| crystal | case | theory | remark | result |
|---|---|---|---|---|
| amorphous InGaZnO4 of low density (5.24 g/cm³) | Ga atom (bonded to 4 O and 1 H; to 4 O without the defect; 1.85 Å from the defect) at an O vacancy holding two H (charge +2; as one H on metal and a hydroxyl; the missing O was bonded to 2 Ga and 1 Zn; nearest metals Ga at 1.9 Å, Ga at 1.9 Å, Zn at 2.6 Å, In at 3.6 Å and Ga at 3.8 Å) | r²SCAN | such values missed their lab check; a learned potential made the glass | quadrupole interaction constant C_Q of the ⁷¹Ga nucleus 26.5 MHz; quadrupolar asymmetry parameter ηQ 0.36 |
| the gas-phase dissociative ionization e⁻ + PMe2(SMe) → PMe(SMe)⁺ + CH3 + 2 e⁻ | - | ωB97M-V//ωB97X-D3(BJ) | not checked against measurements | thermochemical reaction threshold ΔE(0 K) 9.95 eV |